crystal & space group & theory & ΔE_f [eV atom⁻¹] \\
\hline
PtRhCu2 & P4mm & PET-MAD-S 1.6 (machine-learned potential) & -0.03 \\